DFT results

We ran DFT-PBEsol on a (100)-oriented surface of Zr2Co2Au in No. 127 (6.9 Å film) and found that its density of states within about 0.2 eV of the Fermi level is 0.926 states/eV per atom.

We ran HISS on a (100)-oriented surface of Sr5CaZn6 in No. 65 (8.0 Å film) and found that its density of states within about 0.2 eV of the Fermi level is 0.707 states/eV per atom.